Q: What does ωB97M-V//ωB97X-D3(BJ) give for the gas-phase dissociation MoO2(OEt)⁺ → MoO2 + OEt⁺ (rearranged) (remark: not checked against measurements)?
A: The dissociation energy D_0 is 2.07 eV.